PBEsol ΔSCF on r2SCAN+rVV10 geometries run on clean Pd(111), surface Pd atom (bonded to 9 Pd, and to C of the adsorbate; 0.2 Å above the adsorbate-free surface's top heavy atom) beside intact adsorbed Mo(CO)6, coverage 0.95 per nm² (remark: its lab check passed, but had no case like this; at best metastable, as a reacted form is lower) finished: core-level Pd 3d5/2 binding energy (from the Fermi level, calibrated to one measured line) = 335.40 eV, core-level Pd 3d5/2 binding-energy shift (relative to the substrate's own line) = 0.32 eV